r2SCAN+rVV10 run on Q³ α-cristobalite SiO2(101) surface (4.9 SiOH nm⁻²), band of the Si-O stretch of OH bonded to Hf and Si (one mode per cell) at the reacting site after the step O-SiMe3* + HfCl4 → O-HfCl3* + SiMe3Cl (earlier: SiMe3(NMe2) binds at O-H and loses NMe2 as HNMe2), 1.6 nm² cell (remark: such values missed their lab check in r2SCAN+rVV10; the product may have lower forms; less sure, as it couples to atoms that were held) finished: harmonic normal-mode frequency = 829 cm⁻¹, vibrational wavenumber in the harmonic approximation with hydrogen exchanged for deuterium = 810 cm⁻¹
DFT (PBEsol) run on β-Si3N4(0001) surface terminated with 6.0 NH2 and 6.0 NH per nm², band of the antisymmetric Si-N stretch of NH2 bonded to two Si (one mode per cell) at the reacting site before the step N-MoF5* + N2H4 → N-MoF4(NHNH2)* + HF (earlier: MoF6 binds at N-H and loses F as HF; one surface proton had also moved), 1.5 nm² cell (remark: such values missed their lab check in r2SCAN+rVV10; less sure, as it couples to atoms that were held) finished: harmonic normal-mode frequency = 729 cm⁻¹
DFT (PBEsol) run on amorphous InGaZnO4 with 6.9 OH/nm², band of the O-H stretch of OH bonded to Ga and Mo (one mode per cell) at the reacting site before the step O-H* + O-MoO2Cl* → (O)2MoO2* + HCl (earlier: MoO2Cl2 binds at O-H and loses Cl as HCl), 1.2 nm² cell (remark: such values missed their lab check in r2SCAN+rVV10; one small patch, and a learned potential made the glass) finished: harmonic normal-mode frequency = 3706 cm⁻¹
HSE06 at r2SCAN's lattice run on cubic Y2O3 (Ia-3), Si on Y's site next to a vacancy of O, charge +1, C1 symmetry, local vibrational mode: the highest of 3 (remark: its lab check passed, but had no case like this) finished: mode frequency (harmonic) = 694 cm⁻¹